Calculated properties

At the LAK on r2SCAN geometries level, an O atom (bonded to 2 In and 2 Zn; 3.03 Å from the defect) at interstitial H (charge -1; as a hydroxyl; nearest metals Zn at 2.4 Å, Zn at 2.7 Å, Zn at 2.7 Å, In at 2.8 Å and In at 2.9 Å) in amorphous In-Zn mixed oxide with a molar In-to-Zn ratio of 2:1 (remark: such values missed their lab check; a learned potential made the glass; it may ionize in a larger cell; metals trap two of the electrons, and in HSE06 such forms are almost never as stable as charge +1; includes a lasting rearrangement of the glass) shows a ¹⁷O quadrupole coupling C_Q (eQV_zz/h) of -2.81 MHz. According to TASK on r2SCAN+rVV10 geometries, a monoclinic P21/c HfO2 (001) film sandwiched between short-circuited Rh(110) electrodes (8 cation planes thick, clamped to the polar phase's lattice, twofold axis a along the polar phase's long axis, fcc Rh strained to fit the film, abrupt single-domain model) (remark: the same calculation in HSE06 missed its lab check) has a two-interface average electron barrier Φ_e of 2.17 eV and a (Φ_p,top + Φ_p,bottom)/2 of 3.31 eV. At the HSE06 ΔSCF on r2SCAN+rVV10 geometries level, a C atom (bonded to 3 H and In; one of 2 alike) of intact adsorbed InMe3 on fluorinated m-HfO2(-111) at a coverage of 18.3 F atoms nm⁻² (coverage 0.76 per nm²) (remark: its lab check passed, but had no case like this; the surface is metastable, as it has a lower form; partly dissociated, with a bond stretched by over 18%; at best metastable, as a reacted form is lower; a bond of the surface opens) shows a binding energy E_b of the carbon 1s level with respect to the vacuum level of the surface without adsorbates (calibrated to one measured line) of 290.56 eV. According to r2SCAN meta-GGA, the off-center S_Ir defect in cubic Ir (Fm-3m) (108-site supercell) has a q_Bader(S) of -0.17 e, a closest S-Ir contact of 2.36 Å, an off-centre shift of sulfur relative to its lattice site of 0.60 Å, a S coordination number (CN) of 4, a trace of the relaxation volume tensor of 2.2 Å³ and a minimum eigenvalue of the force-dipole tensor of 4.5 eV. According to r2SCAN with HSE06 band edges, a silver dopant on a lithium site in ferroelectric LiTaO3 (remark: a charge may not be stable; such peaks were too low in GaN) has a peak emission energy E_em for electron capture at charge +1 (if radiative) of 2.29 eV. At the HSE06 hybrid DFT level, V_N near the interface of coherently strained Al0.5Ga0.5N on GaN(0001) (3.5 Å into the Al0.5Ga0.5N from interface 1, the Ga face, (0001), of GaN against Al0.5Ga0.5N, at a site bonded to 2 Al + 2 Ga) (remark: one site in one model; one charge is only metastable; this method missed its lab check) shows an E_T,vert(-1→0) − E_V(GaN) of 2.80 eV, a reorganisation energy released in charge state 0 after vertical charge transition from -1 of 0.78 eV and a configuration-coordinate difference ΔQ between the 0 and -1 charge states of 3.2 amu^½ Å. According to r2SCAN on r2SCAN+rVV10 geometries, a C atom (bonded to N and 2 C) of intact adsorbed benzotriazole on bare (0001)-oriented cobalt surface (coverage 1.19 per nm²) has a Bader charge on C in the ground state of 0.41 e, a C Bader charge (core-hole state, incl. hole charge) of -0.81 e and an increase in the adsorbate's Bader electron population with the core hole (an overestimate of the charge transfer) of 0.87. According to r2SCAN+rVV10, SiMe3(NHSiMe3) adsorbed on GaN(0001), with OH on three in four of the top Ga atoms and H2O on the rest (coverage 0.95 per nm², intact) (remark: not checked against measurements; the slab has an unscreened polarization field; the surface is metastable, as it has a lower form) has an adsorption energy (negative if bound) of -0.63 eV. At the ωB97X-D3(BJ) level, the gas-phase reaction Si(OCH3)3(CH2CH2CH3) + Si(OH)(OSiH3)3 → Si(OH)(OCH3)2(CH2CH2CH3) + Si(OCH3)(OSiH3)3 (second reactant: a molecular model of a lone silanol; surface modeled: silica) shows an internuclear separation of the reacting Si–O bond in the first reactant of 1.64 Å, a Si–O Mayer bond order in the first reactant (reacting bond) of 1.21, a net charge on the Si atom in reactant 1 by Hirshfeld partitioning of 0.51 e, a second reactant's reacting Si–O bond length of 1.63 Å, a MBO(Si–O) for the reacting bond in the second reactant of 1.34 and a Hirshfeld atomic charge of Si at the reaction center in reactant 2 of 0.61 e. At the harmonic transition-state theory on RPBE//rev-vdW-DF2 level, the Al(CH3)3* → Al(CH3)2* + CH3* step on a mixed Al/Sc-terminated Al3Sc(111) slab carrying 8.6 co-adsorbed Cl per nm² (1.16 nm² cell) (remark: the layer rearranges into a higher form than its reference, and a lower one may exist) shows a log10(k_rev/s⁻¹) at 300 °C, per site at unit coverages of -5.0. According to DD-r2SCAN, an antimony dopant on an yttrium site in cubic Y2O3 (Ia-3) (on the Y site with 6 O neighbours at a mean 2.28 Å, net spin 0 μB at charge -2 and 1 μB at charge -3) (remark: a lower electronic state was found; it has rearranged away from the named sites; one charge is never the lowest (negative U); one vibration describes it poorly; the host also self-traps holes; from an extrapolated curve; such barriers missed their lab check, and real ones can be far lower) has a Marcus barrier for hole capture in charge state -3 of 2.06 eV. According to rev-vdW-DF2//r2SCAN+rVV10, the reaction O(surface) + 1/2 S2(g) → S(surface) + 1/2 O2(g) on initially clean MgO(100) after S-for-O substitution at 2.8 nm⁻² (1.41 nm² cell) (remark: not checked against measurements) has a mean ΔE_rxn from zero up to this coverage of 2.09 eV. At the r2SCAN + transition-state theory level, the O-site F dopant in a-InGaZnO4 (mean over sites) (remark: a learned potential made the glass; not checked against measurements; a lower hop is often missed; one hop doesn't show how mobile it is) shows a log₁₀(k/s⁻¹) for the lowest-barrier F hop to another site, q = +1, 100 °C of -10.6, a log₁₀(k/s⁻¹) for the lowest-barrier F hop to another site, q = +1, 250 °C of -3.7 and a log₁₀(k/s⁻¹) for the lowest-barrier F hop to another site, q = +1, 400 °C of 0.1. According to rev-vdW-DF2, subsurface hydrogen occupying an interstitial position in Al-terminated Al3Ti(110) (the most weakly bound atom of an adsorbed layer of 10.0 H atoms/nm² (7 per cell), with the others left on the surface, most stable site 2.15 to 5 Å deep) has a lowest of three vibrational eigenfrequencies with only the H atom free to move of 587 cm^-1, an intermediate frequency among the three frozen-host vibrational modes of the hydrogen atom of 594 cm^-1 and a vibrational wavenumber of H in the frozen host (highest of its three modes) of 1448 cm^-1. According to optB86b-vdW on r2SCAN geometries, a rhodium dopant on a tantalum site in hexagonal tantalum silicide (TaSi2) (P6222) (remark: not checked against measurements) has a heat of solution of rhodium (references: bulk Rh and bulk Ta) of 0.94 eV. At the r2SCAN meta-GGA level, a hydroxyl's H at an O vacancy holding two H (charge +2) in In-Ga-Zn oxide (amorphous, 3:1:2 metal atomic ratio) (remark: such values missed their lab check, which had only other elements; a learned potential made the glass; some sites include a lasting rearrangement of the glass) shows a mean abs(C_Q) for ²H over 7 sites of 0.234 MHz, a ²H C_Q magnitude (min. of 7 sites) of 0.140 MHz, a ²H nuclear quadrupole coupling constant C_Q (absolute value, maximum over 7 sites) of 0.303 MHz and a standard deviation (1σ) of the magnitude of the ²H quadrupolar coupling constant C_Q over 7 sites of 0.062 MHz. At the LAK on r2SCAN geometries level, a Ga atom (neighbours O at 1.84, 1.87, 1.89 and 2.09 Å; H at 1.77 Å; nearest metal Zn at 2.93 Å; 1.77 Å from the defect) at interstitial H (charge -1; as H on metal; nearest metals Ga at 1.8 Å, In at 1.9 Å, Ga at 3.1 Å, Ga at 3.3 Å and Ga at 3.3 Å) in In-Ga-Zn oxide (amorphous, 1:3:2 metal atomic ratio) (remark: such values missed their lab check; a learned potential made the glass; usually not the lowest form at this charge; includes a lasting rearrangement of the glass) shows a ⁷¹Ga quadrupolar coupling constant C_Q of -18.2 MHz and a η (EFG) of 0.43. According to optB88-vdW//rev-vdW-DF2, atomic Al adsorbed on Al/Ir-terminated IrAl(110) precovered with 3.9 Al per nm² (1.02 nm² cell) (remark: the same calculation in rev-vdW-DF2 missed its lab check on clean surfaces) has a ΔE_form vs. Al(s) of -0.23 eV and a coverage-induced change in adsorption energy from the clean surface (positive if weaker) of 0.68 eV. At the RPBE//r2SCAN+rVV10 level, the reaction Zn* + 2 F* + THF(g) → Zn vacancy + ZnF2(THF)(g) at a top Zn atom (originally bonded to 5 F) on ZnF2(110) (1.65 nm² cell) (remark: not checked against measurements) shows an overall energy of reaction per atom etched of 1.39 eV. According to HSE06 ΔSCF on r2SCAN+rVV10 geometries, a surface Al atom (bonded to 3 N, and to Cl of the adsorbate; 1.8 Å below the adsorbate-free surface's top heavy atom; one of 2 alike) beside intact adsorbed BCl3 on AlN(0001) with a 3:4 ratio of adsorbed F to top-layer Al (coverage 1.00 per nm²) (remark: its lab check passed, but had no case like this; the slab has an unscreened polarization field; the slab's own field lowers the top's lines by roughly 0.55 eV against the substrate's; a bond of the surface opens) has an Al 2p3/2 binding energy shift relative to the substrate peak of 0.30 eV. According to r2SCAN+rVV10//rev-vdW-DF2, RhCl3 adsorbed on Rh(111) already carrying 23.8 B adatoms per square nanometre (1.01 nm² cell) (remark: the same calculation in rev-vdW-DF2 missed its lab check on clean surfaces; the surface itself rearranges; the layer rearranges into a lower form than its reference; an adsorbed state may be short-lived; it may split as it lands; the layer has a lower arrangement that the search missed; the slab's lower magnetic state isn't used) has an adsorption energy E_ads (negative = bound) of -5.74 eV. At the DFT (PBEsol) level, the band of the O-H stretch of weakly hydrogen-bonded OH bonded to Si (one mode per cell) at the reacting site after the step Y-O-H* + HfCl4 → Y-O-HfCl3* + HCl (earlier: YCp3 binds at O-H and loses Cp as CpH, then H2O replaces the grafted group's Cp with OH, releasing CpH (twice)) on α-cristobalite SiO2(101) with a single-silanol density of 4.9 nm⁻² (1.6 nm² cell) (remark: such values missed their lab check in r2SCAN+rVV10; another conformer than in r2SCAN+rVV10; one OH had gained or lost an atom beforehand, which the equation doesn't show; the product may have lower forms) shows a harmonic vibrational frequency of 3559 cm^-1. According to harmonic transition-state theory on RPBE//rev-vdW-DF2, the reaction H2O2* → 2 OH* on Mo(110) precovered with 10.7 O per nm² (1.12 nm² cell) (remark: the layer has a lower arrangement that the search missed; no saddle, as the path falls straight to the products) has a log10(k_rev/s⁻¹) at 300 °C, per site at unit coverages of -27.7. At the DFT (PBEsol) level, interstitial platinum in theta-Al2O3 (in the lowest form on its migration path) (remark: a rival form or path lies close; not checked against measurements) shows a P_min (q = +2, E_F at VBM), lowest principal value of the elastic dipole tensor P_ij (P > 0 for expansion) of 22.6 eV, a middle eigenvalue of the elastic dipole tensor, charge state +2, E_F at the valence band maximum (positive for lattice expansion) of 31.6 eV and a highest principal component of the elastic dipole tensor, P_max (charge state +2, Fermi level at the valence band maximum, positive for expansion of the host) of 32.4 eV.